Calculated properties

| Compound | Space group | System | Method | Remark | Result | experimental value |
|---|---|---|---|---|---|---|
| Nb1 W1(110) surface | Cmme | thickness t = 9.2 Å | r2SCAN meta-GGA | - | electronic density of states near the Fermi level (within about 0.2 eV) 0.920 states/eV per atom | - |
| O1 Se1 Zr1(100) surface | P4/nmm | thickness t = 3.6 Å | HSE06@PBE | - | theoretical Eg (direct) 2.742 eV | - |
| Mo1 S1 Te1 | P-3m1 | neutral tellurium-site vacancy (site 1 of 2), 36-atom supercell, referenced to the pure elements | PBE+D3(BJ) | - | formation enthalpy 2.03 eV | - |
| Bi2 Sb4 Se3 Te6 | - | freestanding sheet | r2SCAN meta-GGA | - | electron affinity 4.39 eV | - |
| BaNb3O6 | R3m | Ta substituting for Nb, 1 in 9 | GGA-PBEsol | - | electronic density of states near the Fermi level (within about 0.4 eV) 0.399 states/eV per atom | - |
| scheelite-type CaMoO4 | I41/a | (001) surface, 11.3 Å film | GGA-PBEsol | - | surface energy per unit area 0.47 J/m2 | - |
| B11 TiAg(100) surface | P4/nmm | thickness t = 5.7 Å | GGA-PBEsol | - | workfunction 3.72 eV | - |
| defect chalcopyrite CdGa2Se4 | - | ε_biaxial = +3%, strain plane (001) | GGA-PBEsol | - | a 5.897 Å; cell length c 10.40 Å | unstrained CdGa2Se4 (defect chalcopyrite, I-4): a = 5.743, c = 10.73 Å (298 K) |
| MnFe2Ni3 | P2/m | (001) surface, 6.1 Å film | WC | doubtful: it includes the strain energy of another functional's geometry | surface energy per unit area 2.53 J/m2 | - |
| B1 YN(001) surface | - | thickness t = 4.9 Å | GGA-PBEsol | doubtful: it includes the strain energy of another functional's geometry | surface energy per unit area 1.10 J/m2 | - |
| Al1 N1 | - | neutral nitrogen-site vacancy in a sheet, supercell of 32 atoms | GGA-PBE | - | net μ_spin per cell 1 μB; highest spin moment of any atom 0.018 μB | - |
| Pt2Ni6GeSi3 | Pm | neutral Pt vacancy (next to 7 Ni, 1 Pt and 5 Si), 24-atom cell, from the pure elements | DFT-LDA | doubtful: it includes the strain energy of another functional's geometry | formation enthalpy 1.55 eV | - |
| orthorhombic HgO | - | phosphorus atom occupying an oxygen lattice site, substituted fraction x = 1/16 | r2SCAN+D4 | doubtful: it includes the strain energy of another functional's geometry | energy of substitution 2.09 eV | - |
| Na2 Te1 | Pnma | - | vdW-DF-cx | doubtful: it includes the strain energy of another functional's geometry | E_f -0.97 eV atom⁻¹ | Na2 Te1 (Fm-3m): formation enthalpy -349.4 kJ/mol (298 K) |
| Cu3 Se2(100) surface | P-42_1m | thickness t = 12.5 Å | GGA-PBEsol | - | electronic density of states near the Fermi level (within about 0.2 eV) 0.683 states/eV per atom | - |
| Mg1 N2 Zr1(11-20) surface | R-3m | thickness t = 9.7 Å | GGA-PBE | - | surface energy per unit area 2.31 J/m2 | - |